First-principles data

[PBEsol] HfZrO4(110) surface (I41/a, #88), 3.6 Å film: electron affinity = 2.5 eV